With r²SCAN+D3(BJ)-ATM, we obtain for AgCdCuS3SeSn (space group P1, no. 1) ((010) biaxial strain, ε = -1.5%) an average volume per atom of 23.0 Å³ per atom. With HSE06+BSE, we obtain for LiNaO4Se (space group F-43m, no. 216) a binding energy E_b of the lowest-energy direct exciton of 2.223 eV and a refractive index at 589 nm including excitonic effects of 1.584.